First-principles data

According to r²SCAN+U, Na2GaCrO4 [P2/m] has a gallium electric field gradient (Vzz) of 2.31 ×10²¹ V/m², a ηQ(Ga) of 0.03, an unsigned quadrupole coupling constant (QCC) of Ga of 9.54 MHz, a highest Ga NQR frequency of 4.77 MHz, a chromium electric field gradient (Vzz) of 0.91 ×10²¹ V/m² and a ηQ(Cr) of 0.43.
According to r²SCAN+rVV10, C6H6ClNO2S [Cc] has a nitrogen electric field gradient (Vzz) of -8.59 ×10²¹ V/m², a ηQ(N) of 0.48, an unsigned quadrupole coupling constant (QCC) of N of 4.24 MHz, a highest N NQR frequency of 3.69 MHz, a sulfur electric field gradient (Vzz) of 2.35 ×10²¹ V/m² and a ηQ(S) of 0.05.